First-principles data

Compound & Space group & Theory & Result \\
\hline
cotunnite-type ThO$_{2}$ & - & r²SCAN & nearest-neighbour Th–O distance 2.32 Å \\
SnSO$_{4}$ & P-1, No. 2 & r2SCAN+rVV10 & nearest-neighbour S–O distance 1.46 Å; nearest-neighbour Sn–O distance 2.18 Å \\
CaSr$_{3}$Ba$_{3}$ & C2/m, No. 12 & r²SCAN & nearest-neighbour Sr–Ca distance 3.95 Å; nearest-neighbour Ba–Ca distance 4.02 Å \\
PtPdMgSc & P4mm, No. 99 & r²SCAN & nearest-neighbour Mg–Pd distance 2.78 Å; nearest-neighbour Sc–Pt distance 2.78 Å \\
K$_{3}$P$_{7}$ & P4$_{1}$, No. 76 & r2SCAN+rVV10 & first-neighbor distance r(P–P) 2.13 Å; nearest-neighbour K–P distance 3.26 Å \\
C$_{12}$H$_{10}$Cl$_{2}$CsN$_{2}$O$_{4}$ & P-1, No. 2 & r2SCAN+rVV10 & nearest-neighbour O–H distance 0.97 Å; nearest-neighbour C–H distance 1.09 Å; nearest-neighbour C–N distance 1.16 Å; nearest-neighbour C–O distance 1.22 Å; first-neighbor distance r(C–C) 1.37 Å; nearest-neighbour C–Cl distance 1.71 Å \\
YFe6Si6 & P6/mmm & r²SCAN & first-neighbor distance r(Si–Si) 2.35 Å; nearest-neighbour Fe–Si distance 2.43 Å; nearest-neighbour Y–Si distance 2.78 Å \\
VTa$_{2}$TiC$_{4}$ & P2/m, No. 10 & r²SCAN & nearest-neighbour V–C distance 2.16 Å; nearest-neighbour Ti–C distance 2.17 Å; nearest-neighbour Ta–C distance 2.19 Å \\
NiCuF$_{5}$ & Immm, No. 71 & r2SCAN+U & nearest-neighbour Cu–F distance 1.80 Å; nearest-neighbour Ni–F distance 1.89 Å \\
Ni$_{2}$Ta$_{3}$Si & Fd-3m, No. 227 & r²SCAN & nearest-neighbour Ni–Si distance 2.40 Å; nearest-neighbour Ta–Ni distance 2.66 Å \\
Rh2InAl & P4/mmm & r²SCAN & nearest-neighbour Rh–Al distance 2.58 Å; nearest-neighbour Rh–In distance 2.80 Å \\
SnGaF$_{5}$ & Immm, No. 71 & r²SCAN & nearest-neighbour Ga–F distance 1.85 Å; nearest-neighbour Sn–F distance 2.31 Å \\